Simulation summary

formula	case	functional	remark	result
a bilayer of α-In2Se3-type In2Te3 (fourfold side down) in AbBcA BcCaB stacking	sites lettered from the bottom, anions in capitals	optB86b-vdW	not checked against measurements; rough, as the gap is nearly or fully closed; a layer's own planes slip at some shifts, so it may keep its form only by symmetry; sensitive to the choice of valence shells	interlayer spacing d (between the facing atomic planes) 3.030 angstrom
bilayer of α-In2Se3-type Ga2Te3 (fourfold side up) on α-In2Se3-type Ga2Te3 (fourfold side down) in AbBcA CaBbC stacking	sites labeled bottom to top, uppercase for anions and lowercase for cations	optB86b-vdW	not checked against measurements; rough, as the gap is nearly or fully closed; a layer's own planes slip at some shifts, so it may keep its form only by symmetry; sensitive to the choice of valence shells	interlayer spacing d (between the facing atomic planes) 3.154 angstrom
parallel bilayer of GaSe-type GaTe in AbbA BccB stacking	sites labeled bottom to top, uppercase for anions and lowercase for cations	LDA	not checked against measurements	interlayer spacing d (between the facing atomic planes) 3.280 angstrom; potential step ΔV (upper minus lower vacuum) -60.6 mV; interlayer shear mode frequency in the rigid-layer approximation 14.1 cm⁻¹; layer-breathing mode (LBM) frequency for rigid layers 22.3 cm⁻¹; electrostatic potential offset Δφ of the upper layer relative to the lower (averaged over atomic positions) -63.8 mV
monolayer PtSSe on monolayer PtS2, S-Pt-Se from the bottom, in AbC AbC stacking	sites labeled bottom to top, uppercase for anions and lowercase for cations, strained to the same lattice parameter	LDA	not checked against measurements	interlayer spacing d (between the facing atomic planes) 2.151 angstrom; potential step ΔV (upper minus lower vacuum) 639.7 mV; interlayer shear mode frequency in the rigid-layer approximation 41.2 cm⁻¹; layer-breathing mode (LBM) frequency for rigid layers 41.8 cm⁻¹
antiparallel bilayer of H-WTe2 in AbA BaB stacking	sites labeled bottom to top, uppercase for anions and lowercase for cations	r2SCAN+rVV10	-	interlayer spacing d (between the facing atomic planes) 3.537 angstrom; interlayer shear mode frequency in the rigid-layer approximation 14.8 cm⁻¹; layer-breathing mode (LBM) frequency for rigid layers 22.2 cm⁻¹
a bilayer of GaSe-type Ga2SeTe (Te-Ga-Ga-Se from the bottom) on GaSe-type Ga2SeTe (Se-Ga-Ga-Te from the bottom) in AbbA BccB stacking	sites lettered from the bottom, anions in capitals	rev-vdW-DF2	not checked against measurements; sensitive to the choice of valence shells	interlayer spacing d (between the facing atomic planes) 3.464 angstrom